r2SCAN+rVV10 gives B2NP (space group Amm2) a calculated direct band gap of 1.429 eV.